With HSE06@PBE, we obtain for CdSeO$_{4}$ [Cmcm, No. 63] a computed min. direct gap of 3.841 eV.
Calculations on W$_{3}$O$_{5}$Se$_{4}$ [Amm2, No. 38] (at 1.5 GPa) with DFT-LDA yield a V/N of 20.2 A^3/atom.